{"formula": "CH6O8P2Pu", "sg": "P21/c, No. 14", "xc": "r2SCAN+rVV10", "CBM effective mass [m0]": 44.00}
{"formula": "MgO6Ra2Te", "sg": "Fm-3m, No. 225", "xc": "DFT-r2SCAN", "CBM effective mass [m0]": 0.34}
{"formula": "Tl2AgICl6", "sg": "C2/m", "xc": "r2SCAN+rVV10", "CBM effective mass [m0]": 0.49}
{"formula": "Cs3SrMg2Cl9", "sg": "P-3m1", "xc": "r2SCAN+rVV10", "CBM effective mass [m0]": 0.41}